DFT results

| Compound | Symmetry | System | Functional | Remark | Result |
|---|---|---|---|---|---|
| In4Ni4Ca3 | I-43m | - | HISS | - | computed energy band gap 0.00 eV |
| La3PSe2 | C2/m | neutral point defect Va_{Se} (site 2 of 3), 36-atom cell | r²SCAN | - | N(E) within ~0.4 eV of EF 0.491 states/eV per atom |
| Ti2Cu3Al | Cmmm | (100) surface, 4.1 Å film | PBEsol | - | magnetic moment 0.36 μB per atom |
| Au2AgCsSe2 | C2/m | neutral point defect Se_{Ag}, 36-atom cell | LDA | doubtful | total spin moment per cell 0.496 μB; maximum site-projected spin moment 0.196 μB |
| MgPd5Al4 | P4/mmm | (110) surface, 8.6 Å film | PET-MAD-S 1.6 (machine-learned potential) | - | specific surface energy 1.32 J/m² |
| PtZrSe4 | C2/m | - | rVV10 | - | GH 13.76 GPa; Hill-averaged Young's modulus 36.42 GPa; polycrystalline Poisson's ratio ν (Hill average) 0.324 |
| NiBaGe(100) surface | Pnma | 5.9 Å film | r²SCAN | - | N(E) within ~0.2 eV of EF 0.668 states/eV per atom |
| Zr3Nb5C4N4 | P1 | neutral Zr vacancy (next to 4 C and 2 N), 32-atom cell | PBEsol | - | N(E) within ~0.4 eV of EF 0.352 states/eV per atom |
| Ta2TiMo5 | Fmmm | - | TM | - | cell volume per atom 16.1 Å3/atom |
| InHgPSe(11-20) surface | R3m | 8.4 Å film | HISS | - | computed energy band gap 2.00 eV |
| PdPt2Ge | Fmmm | neutral point defect Va_{Pd}, 32-atom cell | v2-sregTM | - | N(E) within ~0.4 eV of EF 0.392 states/eV per atom |
| SnLaMg2Ge | I4mm | - | HSE06 | - | N(E) within ~0.2 eV of EF 0.383 states/eV per atom |